First-principles data

amorphous mixed oxide of indium, gallium and zinc in the atomic proportions 2:2:1, Zn atom (bonded to 4 O; 3.21 Å from the defect) at interstitial H (charge -1; as H on metal; nearest metals In at 1.7 Å, Ga at 2.5 Å, Ga at 2.6 Å, Zn at 3.2 Å and Ga at 3.3 Å) by HSE06 on r²SCAN geometries (remark: such values missed their lab check; a learned potential made the glass; usually not the lowest form at this charge; includes a lasting rearrangement of the glass) -> C_Q(⁶⁷Zn) 26.3 MHz
the reaction CH3N* → CH3* + N* on Si-terminated IrSi(011) (axes b < a < c) by harmonic transition-state theory on RPBE//rev-vdW-DF2 -> log10 of the rate constant of the forward reaction in s⁻¹ at 200 °C -8.8, log10 of the rate constant of the forward reaction in s⁻¹ at 300 °C -4.9, log10 of the rate constant of the forward reaction in s⁻¹ at 400 °C -2.2, log10 of the site-normalized backward rate constant in s⁻¹ at unit coverages, 300 °C -6.7